Computed values

With transition-state theory on ωB97M(2)//PBE0-D3(BJ), we obtain for the gas-phase reaction SiH3Ph → SiH2 + C6H6 (remark: not checked against measurements) a log10 k_uni (s⁻¹) in the high-pressure limit at 200 °C of -18.0, a log10 k_uni (s⁻¹) in the high-pressure limit at 300 °C of -12.4 and a log10 k_uni (s⁻¹) in the high-pressure limit at 400 °C of -8.4.
With CCSD(T)//ωB97X-D3(BJ), we obtain for the gas-phase electron-impact dissociative ionization CHClI2 + e⁻ → Cl⁺ + CHI2 + 2e⁻ a thermochemical reaction threshold ΔE(0 K) of 15.97 eV.
Calculations on [TiOCl2(OH)2]²⁻ in aqueous solution (distorted trigonal bipyramidal, singlet) with ωB97M-V/SMD//B3LYP-D4 with no outer waters yield a smallest Ti–Cl Wiberg bond index (WBI) of 0.43, a highest titanium–chlorine Wiberg bond order of 0.56, a Ti–oxo bond order (Wiberg) of 1.74 and a Ti–hydroxido Wiberg BO of 0.68.
With ωB97M-V//r2SCAN+rVV10, we obtain for the etch step (*O)2SiF2 + HF(g) + H2O(g) → (*O)SiF3 + *OH + H2O(g) (HF breaking the Si-O back bond, with H2O as the proton's relay) on OH-terminated a-SiO2, 4.1 OH/nm² (Si site with initial d(Si–F) = 1.58, 1.58 Å and d(Si–O) = 1.59, 1.61 Å, 1.45 nm² supercell) (remark: not checked against measurements; a better way to the gas may need less; one patch of a glass that a learned potential made; one site of one small amorphous model; the reference surface relaxed to a lower form; the surface is metastable, as it has a lower form) a desorption energy of the product molecule of 0.68 eV.
With HSE06 on r2SCAN geometries, we obtain for an O atom (bonded to 4 In at 2.06 to 2.26 Å) in a-In-Ga-O (cation ratio In:Ga = 3:1) (defect-free, melt-quenched sample 2) (remark: such values missed their lab check; a learned potential made the glass) a C_Q (e²qQ/h) of ¹⁷O of -2.84 MHz.
Calculations on an additional C atom in a-Ti42Si8N50 (in one cell, at the highest saddle of the easiest endless path, with nearby atoms N 1.33, Ti 2.09, Ti 2.15, Ti 2.22 Å away) with r2SCAN meta-GGA (remark: a learned potential made the glass) yield an atoms-in-molecules (AIM) net charge on the C atom of -0.15 e, an approximate partial molar volume of carbon (per atom) of 0.5 Å³ and a maximum atomic displacement in the host (occurring for Ti) of 0.47 Å.
With scalar-relativistic LDA, we obtain for a neutral Si atom interacting with a neutral Os atom in vacuum (lowest electronic state found, relative to the separated-atom limit) (remark: not checked against measurements; lacks spin-orbit coupling, which matters here) an interatomic potential at 1.5 Å of 6.075 eV, an interatomic potential at 1.6 Å of 1.153 eV, an interatomic potential at 1.8 Å of -4.186 eV and an interatomic potential at 2 Å of -5.930 eV.
With r2SCAN+rVV10 with HSE06 band edges, we obtain for B on Bi's site in rhombohedral Bi2Te3 (space group R-3m) (with the pure elements as reservoirs) (remark: not checked against measurements) a formation energy for E_F in the middle of the band gap of 2.34 eV and a thermodynamically stable charge state at E_F = E_VBM + E_g/2 of 0.00 e.
Calculations on the ligand transfer O* + Hhfac → O-H* + hfac*, which hands hfac to a top Mo atom (originally bonded to 6 O) on bare (010) surface of α-MoO3 (cell area 1.29 nm²) with HSE06-D3(BJ)//r2SCAN+rVV10 (remark: not checked against measurements; the slab may be too thin) yield an adsorption energy of the unreacted molecule (negative = exothermic) of -0.39 eV.
Calculations on the reaction SiH3CH3(g) → SiH2CH3* + H* (dissociative adsorption; SiH2CH3 goes to the Si atom and H to the Ge atom) at the two atoms of one dimer (bare Si and bare Ge) on clean Si0.5Ge0.5(001)-(2×1) surface, pseudomorphically strained to Si (−2.0% strain) (surface supercell of 2.36 nm²) with HSE06-D3(BJ)//r2SCAN+rVV10 (remark: not checked against measurements; one random arrangement of the alloy) yield a precursor-state adsorption energy before reaction (negative = bound) of -0.63 eV and an energy of reaction, from isolated reactants to product of -2.04 eV.
With DFT (PBEsol), we obtain for rutile TiO2 with 1 Te for Ti in 8 formula units (stress-free, space group Cm) (remark: not checked against measurements) a computed bandgap of 0.93 eV.
With RPBE, we obtain for the Mo self-adatom on the (111) face of BCC Mo (bulk-truncated surface) (remark: not checked against measurements; this ideal face wouldn't be stable in equilibrium) an E_f (relative to bulk) of 0.09 eV.
With TASK, we obtain for O vacancy close to the Si(001)/Al2O3 interface (Al2O3 on the top face of Si(001), site bonded to 3 Al in the amorphous Al2O3, 6.7 Å from interface 1) (remark: one site in one model; includes a wider rearrangement of the stack; not converged with the cell's size; a lower structure may be missing; the same calculation in HSE06 missed its lab check) a (+2/0) charge transition level above the Si VBM of 0.45 eV.
Calculations on B-doped stepped Rh(211) (one dopant atom on the Rh site 0.7 Å below the surface) (boron relaxes away from the ideal site) with rev-vdW-DF2 (remark: metastable, as a structure with a displaced host atom lies lower) yield a vertical position of B above the clean surface's outermost atoms of -1.55 Å, a B off-centering distance of 1.09 Å, a closest boron–rhodium contact distance of 2.06 Å, an atoms-in-molecules (AIM) charge of boron of 0.26 e and a largest shift in a host atom's position of 0.10 Å.
Calculations on an adlayer of PF3 on Al/Co-terminated CoAl(110) (0.91 nm² cell) with rev-vdW-DF2 (remark: not checked against measurements; at best metastable in rev-vdW-DF2; a forced packing, past saturation) yield an average adsorption energy per adsorbate at a coverage of 7.7 nm⁻² (negative if bound) of -0.35 eV.
With transition-state theory on rev-vdW-DF2//r2SCAN+rVV10, we obtain for the reaction RuO4 → RuO3* + O* at a full inhibitor layer of butylphosphonic acid (bound by BuPO3H2 → PC4H10O3* + ½ H2; 5.6 per nm²), less one molecule per cell, on bare TiN(100) surface (at a gas pressure of 10 Pa, in a 1.78 nm² simulation cell) (remark: not checked against measurements; a surface atom is drawn up, over an unknown barrier; from a constrained structure, not a true saddle; its electronic state is in doubt; the adsorbed precursor is ionized, so this holds only at about one per cell; with estimated vibrations) a log10 of the site-normalised net rate (s⁻¹) at 150 °C, parallel reactions not considered of 4.3, a log10 of the site-normalised net rate (s⁻¹) at 250 °C, parallel reactions not considered of 4.3 and a log10 of the site-normalised net rate (s⁻¹) at 350 °C, parallel reactions not considered of 4.2.